Computed values

Task: estimate the RPBE//rev-vdW-DF2 result for the reaction Ru(C2H5)Cp(CO)2* → Ru(C2H5)Cp(CO)* + CO* on Ru(10-15) precovered with 8.9 O per nm² (periodic surface cell of 1.69 square nanometres) (remark: the layer has a lower arrangement that the search missed; the barrier may be too high, as the path starts above the reactants' lowest state; the layer rearranges into a higher form than its reference, and a lower one may exist; the search may have missed a lower arrangement of the layer; it binds differently on the clean surface).
Answer: transition-state destabilization relative to the clean surface, both energies referenced to the gas (positive = less stable) 1.21 eV

Q: What does RPBE//rev-vdW-DF2 give for the reaction Rh(EtCp)(chd)* → Rh(EtCp)* + chd* on Rh(111) precovered with 7.6 O per nm² (1.57 nm² cell, chd: 1,3-cyclohexadiene) (remark: the layer has a lower arrangement that the search missed; counts from the reactant's rearranged layer; the top may be too high, as its layer is in a higher form than the reactant's; the search may have missed a lower arrangement of the layer; DFT didn't follow the whole path; it binds differently on the clean surface)?
A: The transition-state destabilization relative to the clean surface, both energies referenced to the gas (positive = less stable) is -1.73 eV.

Task: estimate the RPBE//rev-vdW-DF2 result for the reaction Mo(acac)3* → Mo(CH3C(O)CC(CH3)O)(acac)2* + H* on Mo(110) precovered with 11.4 Si per nm² (1.75 nm² cell, acac: acetylacetonate) (remark: the clean surface was searched harder than the layer; it binds differently on the clean surface).
Answer: transition-state destabilization relative to the clean surface, both energies referenced to the gas (positive = less stable) 3.11 eV

Task: estimate the optB88-vdW//rev-vdW-DF2 result for the reaction Ir(EtCp)(cod)* → Ir(cyclo[C(CHCH3)CHCHCHCH])(cod)* + H* on Ir(211) precovered with 1.1 (EtCp) per nm² (1.82 nm² cell, cod: 1,5-cyclooctadiene) (remark: the same calculation in rev-vdW-DF2 missed its lab check on clean surfaces' barriers; the layer rearranges into a higher form than its reference, and a lower one may exist; the search may have missed a lower arrangement of the layer; the clean surface was searched harder than the layer).
Answer: transition-state destabilization relative to the clean surface, both energies referenced to the gas (positive = less stable) 0.62 eV